DFT results

Calculations on the Zr_Hf–La_Hf complex in m-HfO₂ (charge +1, spin 1, about C1 symmetry, nucleus: O with 1 O at 2.10 Å and 4 Hf at 2.20 to 2.45 Å, 4.9 Å from the atom with the most spin) with DD-PBE0 on HSE06 geometries yield an isotropic hyperfine parameter a for ¹⁷O of -35.8 MHz, a ¹⁷O dipolar hyperfine coupling T (A∥ = a_iso + 2T) of -35.9 MHz, a ¹⁷O quadrupole coupling constant of -7.00 MHz and a Voronoi spin population of the atom of 0.441 electrons.

Calculations on the point defect Au_Hf in hafnium zirconium oxide HfZrO₄ (space group Pc) (polar orthorhombic phase, Hf and Zr in alternate (001) planes, charge -2, spin 1/2, about C1 symmetry, nucleus: O with 1 Zr at 2.07 Å, 1 Hf at 2.08 Å and 1 Au at 2.09 Å, 2.09 Å from the atom with the most spin) with DD-PBE0 on HSE06 geometries yield an isotropic hyperfine parameter a for ¹⁷O of -64.1 MHz, a ¹⁷O dipolar hyperfine coupling T (A∥ = a_iso + 2T) of -17.1 MHz, a ¹⁷O quadrupole coupling constant of -4.44 MHz and a Voronoi spin population of the atom of 0.104 electrons.

Calculations on the point defect S_O in monoclinic ZrO₂ (space group P2₁/c) (charge +3, spin 1/2, on the O site with 3 Zr at a mean 2.09 Å, about C1 symmetry, nucleus: O with 1 S at 1.64 Å and 3 Zr at 2.25 to 2.38 Å, 1.64 Å from the atom with the most spin) with DD-PBE0 on HSE06 geometries (remark: this charge is never the stable one) yield an isotropic hyperfine parameter a for ¹⁷O of -12.5 MHz, a ¹⁷O dipolar hyperfine coupling T (A∥ = a_iso + 2T) of -19.4 MHz, a ¹⁷O quadrupole coupling constant of -8.00 MHz and a Voronoi spin population of the atom of 0.104 electrons.

Calculations on the Cuᵢ–N_O complex in α-Al₂O₃ (charge -1, spin 1/2, about C1 symmetry, nucleus: O with 4 Al at 1.87 to 1.99 Å, 1.91 Å from the atom with the most spin) with PBEsol on HSE06 geometries (remark: this charge is never the stable one) yield an isotropic hyperfine parameter a for ¹⁷O of -30.9 MHz, a ¹⁷O dipolar hyperfine coupling T (A∥ = a_iso + 2T) of -1.52 MHz, a ¹⁷O quadrupole coupling constant of 2.63 MHz and a Voronoi spin population of the atom of 0.014 electrons.